Computed values

formula; space group; case; method; result
PtNi4; I4/mmm; spins ferromagnetic; DFT-r2SCAN; "DOS near EF (about ±0.4 eV) 1.189 states/eV per atom; spin polarization around the Fermi energy -71.27 %; largest atomic spin magnetic moment 0.824 μ_B"
CuGa2Te4; Fmm2; -; r2SCAN+rVV10; DOS near EF (about ±0.4 eV) 0.426 states/eV per atom